Calculated properties

crystal, space group, system, functional, remark, result
3R-MoSSe, R3m, "sheet, 3 layers", PBE+D3(BJ), -, directional harmonic mean hole mass ⟨1/mh*⟩⁻¹ 0.965 m₀
HfTi2, "C2/m, no. 12", "(100) surface plane, 15.9 Å thick film", PBE, -, surface formation energy 2.06 J m⁻²
Ca12Si3GeO4, "Pmm2, no. 25", -, rSCAN, doubtful: it includes the strain energy of another functional's geometry, ΔH_mix relative to Ca3SiO (Imma) and Ca3GeO (Imma) -0.047 meV per atom
CoMg2Zn2O5, Imm2, -, rigid-ion Morse (force field), -, Hill-averaged shear modulus GH 104.3 GPa; E_VRH 260.9 GPa; Γ-point frequency of the computational cell's topmost phonon branch 668.4 cm⁻¹; ΔH_mix relative to CoZn4O5 (Immm) and CoMg4O5 (Immm) 1.437 meV per atom